Computed values

1. SiSn [P3m1, trigonal], ε$_{biax}$ = +2.4% in the (10-10) plane, all other strains zero: HSE06 density of states within about 0.2 eV of the Fermi level 0.107 states/eV per atom
2. MoO2 [P42/mnm], on the lattice of VO2: PBEsol+SOC density of states within about 0.2 eV of the Fermi level 0.541 states/eV per atom
3. Sc$_{3}$Se$_{2}$S [Immm, orthorhombic], ε_[001] = -1%, uniaxial: LDA density of states within about 0.2 eV of the Fermi level 0.492 states/eV per atom, energy relative to the unstrained cell 0.636 meV/atom, uniaxial stress, positive in tension -1.052 GPa
4. FeAlSr$_{6}$O$_{2}$ [Fm-3m, cubic]: WC density of states within about 0.2 eV of the Fermi level 1.095 states/eV per atom, spin polarisation near the Fermi level -59.09 %, largest spin moment on one atom 2.760 μB
5. L12 Pd$_{3}$Ti, biaxial ε$_{∥}$ = -2%, (001) plane: r2SCAN-L density of states within about 0.2 eV of the Fermi level 0.577 states/eV per atom, mean Fermi velocity 2.108 10⁵ m/s, energy relative to the unstrained cell 10.54 meV/atom, mean in-plane stress, positive in tension -5.795 GPa
6. InAlGe2 [P4/mmm]: LDA density of states within about 0.2 eV of the Fermi level 0.408 states/eV per atom, mean Fermi velocity 10.30 10⁵ m/s
7. orthorhombic SnTi$_{3}$: r2SCAN+SOC density of states within about 0.2 eV of the Fermi level 0.880 states/eV per atom
8. Cu$_{4}$BaP$_{2}$ [Cmmm, orthorhombic]: PBEsol density of states within about 0.2 eV of the Fermi level 0.374 states/eV per atom, shear modulus (Hill average) 35.90 GPa, Young's modulus (Hill average) 93.64 GPa, Poisson's ratio (Hill average) 0.304, longitudinal speed of sound in a polycrystal 4.444 km/s, transverse speed of sound in a polycrystal 2.358 km/s
9. ZnPd$_{5}$ [Cmmm, orthorhombic]: r2SCAN density of states within about 0.2 eV of the Fermi level 0.994 states/eV per atom
10. PtCo$_{3}$Si$_{4}$ [R3, rhombohedral], in the unit cell of Co$_{3}$NiSi$_{4}$: LDA density of states within about 0.2 eV of the Fermi level 0.395 states/eV per atom
11. HfIr3 [Pm-3m], +1.5% shear strain between [001] and [110]: HISS density of states within about 0.2 eV of the Fermi level 0.411 states/eV per atom, mean Fermi velocity 6.648 10⁵ m/s, energy relative to the unstrained cell 2.696 meV/atom, shear stress 3.760 GPa
12. CoAuSn4 [P4/mmm]: r2SCAN density of states within about 0.2 eV of the Fermi level 0.437 states/eV per atom, Drude plasma energy (mean over directions) 4.939 eV, Drude plasma energy (in the basal plane) 4.883 eV, Drude plasma energy (along c) 5.049 eV, resistivity times mean free path, ρλ (mean over directions) 15.36 10⁻¹⁶ Ω m², resistivity times mean free path, ρλ (in the basal plane) 16.29 10⁻¹⁶ Ω m²